Computed values

Al$_{3}$BN$_{4}$ (space group P$\bar{4}$3m), +3.6% (001) biaxial strain, out-of-plane dimension fixed
functional: PBEsol
ε$_{s}$: 11.2